DFT results

With r2SCAN+rVV10, we obtain for the (001) zirconium trisulfide surface (P2₁/m) (top layer 2 S, then Zr, from the bulk band edges) an electron affinity of 4.85 eV.